DFT results

Within RPBE//rev-vdW-DF2, the reaction TaNBr* + H* → TaN* + HBr* on N-terminated ε-TaN(10-11) (remark: this method puts whole depositions too far uphill) is found to have a reaction energy with each species adsorbed separately of 2.88 eV.
gaseous Ru(CO)(PF3) (name: carbonyl(trifluorophosphine)ruthenium) was studied in r2SCAN-D4//ωB97X-D3(BJ) (remark: not checked against measurements; a ground state's spin is unsure), where its IE_v equals 7.58 eV, its adiabatic ionization energy (AIE) equals 7.36 eV, its electron affinity at the fixed neutral geometry equals 1.19 eV and its adiabatic electron affinity (AEA) equals 1.71 eV.
defect pyrochlore AgNbO₃ (fully relaxed) was studied in LDA (remark: not checked against measurements; functionals give different forms of the defect-pyrochlore cell; the defect-pyrochlore cell's phonons weren't tested), where its total energy with respect to the perovskite phase equals 250.8 meV per formula unit.
Within r2SCAN, zinc blende AlN with compensating vacancies on 4.17% of the cation sites and compensating vacancies on 4.17% of the N sites (stress-free, Al46N46 cell) is found to have a lattice constant a of 4.388 Å.
Within r2SCAN+rVV10, the etch step CH3F(g) → CH3 (on 1 Pd) + F (on 3 Pd) (CH3F breaking its C-F bond) on clean Pd(111) slab (1.05 nm^2 surface supercell) (remark: r2SCAN+rVV10's magnetism here may be an artefact) is found to have a zero-point correction to the activation barrier from the adsorbed state of -0.12 eV, a zero-point energy correction to the transition-state energy, relative to the separated reactants of -0.11 eV, a ΔZPE_ads (before reaction) of 0.02 eV and a change in zero-point energy from the separated reactants to the product of -0.09 eV.
a peroxo defect of charge +2 arising from hole self-trapping in noncrystalline In-Ga oxide (In:Ga molar ratio 1:5) (charge +2, as a peroxide ion, with O bonded to Ga at 2.01 Å, Ga at 2.01 Å, and O bonded to Ga at 1.95 Å, Ga at 1.98 Å) was studied in r2SCAN (remark: a learned potential made the glass; the holes would rather be in the valence band), where its distance between the two bonded oxygen atoms equals 1.489 Å, its highest harmonic wavenumber of the defect with the host atoms frozen equals 838 cm-1 and its Bader charge averaged over those O atoms equals -0.70 e.
Within HSE06 (relaxed in HSE06), O-site vacancy in an amorphous InGaZnO₄ model cooled at 270 K/ps (independent structural model 6 with 168 atoms) (remark: a learned potential made the glass; not checked against measurements) is found to have a macroscopic migration barrier, highest saddle on the easiest long-range path minus deepest-site energy, q = +2 of 1.28 eV.
A C atom (in a molecule with no bond to the surface; bonded to 3 C) of intact adsorbed benzaldehyde on amorphous SiO₂ surface with OH at an areal density of 4.1 nm⁻² (adsorbate coverage of 0.69 per nm²) was studied in r2SCAN ΔSCF on r2SCAN+rVV10 geometries (remark: not checked against measurements; one small patch, and a learned potential made the glass; the surface is metastable, as it has a lower form; at best metastable, as a reacted form is lower), where its core-level C 1s binding-energy shift (relative to C bonded to 3 C in gaseous benzaldehyde) equals -0.05 eV, its initial-state part of the C 1s shift (relative to C bonded to 3 C in gaseous benzaldehyde) equals 0.64 eV and its final-state (screening) part of the C 1s shift (relative to C bonded to 3 C in gaseous benzaldehyde) equals -0.69 eV.